Computed values

Task: estimate the r2SCAN+D3(BJ) result for ordered AuBr0.5I0.5 [#101] (remark: without LO-TO splitting).
Answer: highest Γ-point phonon frequency 225 cm-1